| Formula | Symmetry | Functional | C44 [GPa] | Isotropic Poisson ratio (VRH) | v_L (polycrystal) [km s⁻¹] | Transverse wave speed c_T in a polycrystalline solid [km s⁻¹] | Elastic-constant Debye temperature T_D [K] |
|---|---|---|---|---|---|---|---|
| ordered Cs0.5Rb0.5Br | P4/mmm | DFT-PBE | 3.90 | 0.287 | 2.335 | 1.277 | 124.4 |